We ran PBEsol+D3(BJ) on Mg4ZnHgO6 [C2/m] and found that its formation energy from the elements is -2.2 eV/atom.
When CaPd2SiAs [I4mm] is calculated with GGA-PBEsol, the formation energy from the elements is -0.8 eV/atom.